## MgHg3S2Te2 (R3m), +1% biaxial strain in the (0001) plane
GGA-PBEsol results
strain energy per atom: 1.373 meV per atom
mean biaxial stress (tension positive): 0.740 GPa

## BaSrCdAs2 (Cmc21), -1% isotropic strain within the (001) plane
GGA-PBEsol results
strain energy per atom: 1.654 meV per atom
mean biaxial stress (tension positive): -0.908 GPa

## Y5InN6 (P2/m), +1.6% isotropic strain within the (010) plane
r²SCAN results
strain energy per atom: 8.130 meV per atom
mean biaxial stress (tension positive): 5.545 GPa

## BaMg2O3 (Immm), -2.25% biaxial strain in the (010) plane
MACE-MPA-0 (machine-learned potential) results
strain energy per atom: 7.563 meV per atom
mean biaxial stress (tension positive): -4.233 GPa

## MgHgSn2P4 (I-4), +1.6% uniaxial strain along [001]
r²SCAN results
strain energy per atom: 1.063 meV per atom
uniaxial stress (+ tensile, − compressive): 0.860 GPa

## ordered Hf0.2Zr0.8S0.6Se1.4 (P3m1), +3% uniaxial deformation along [11-20], cell otherwise fixed
CHGNet 0.3.0+D3(BJ) (machine-learned potential) results
strain energy per atom: 3.715 meV per atom
uniaxial stress (+ tensile, − compressive): 1.622 GPa

## Sb4S3SeTe2 (R3m), +5.4% shear strain between [11-20] and [1-100]
r2SCAN+D3(BJ) results
strain energy per atom: 6.154 meV per atom
shear stress τ: 1.320 GPa

## rutile SnO2 (P42/mnm), +1.5% biaxial (100) strain at constant perpendicular cell length
OFR2 results
strain energy per atom: 7.359 meV per atom
mean biaxial stress (tension positive): 6.445 GPa

## BaAuSn (P63/mmc), +1.5% isotropic strain within the (11-20) plane
PET-MAD-S 1.6 (machine-learned potential) results
strain energy per atom: 3.055 meV per atom
mean biaxial stress (tension positive): 0.964 GPa

## Ga5AlN2P4 (P3m1), +0.8% biaxial strain in the (11-20) plane
r²SCAN results
strain energy per atom: 1.328 meV per atom
mean biaxial stress (tension positive): 1.607 GPa

## zinc blende BP (F-43m), shear strain of +1.5% between the [001] and [110] directions
PET-OMat-S (machine-learned potential) results
strain energy per atom: 1.471 meV per atom
shear stress τ: 2.600 GPa

## Ga4NP2As (I-42m), shear strain of +1.8% between the [110] and [001] directions
PET-OMAD-S+D3(BJ) (machine-learned potential) results
strain energy per atom: 1.301 meV per atom
shear stress τ: 1.298 GPa

## AgTaCl6 (R-3), +1.5% biaxial (0001) strain at constant perpendicular cell length
BEEF-vdW results
strain energy per atom: 0.607 meV per atom
mean biaxial stress (tension positive): 0.494 GPa

## HfSSe (P3m1), -1.6% biaxial strain in the (0001) plane
PET-OMat-S+D3(BJ) (machine-learned potential) results
strain energy per atom: 5.448 meV per atom
mean biaxial stress (tension positive): -2.422 GPa

## BeSe (P4/nmm), +1% uniaxial strain along [100]
DFT-LDA results
strain energy per atom: 0.640 meV per atom
uniaxial stress (+ tensile, − compressive): 1.260 GPa

## Hf3PbO8 (Immm), -3% isotropic strain within the (001) plane
r²SCAN results
strain energy per atom: 41.51 meV per atom
mean biaxial stress (tension positive): -18.30 GPa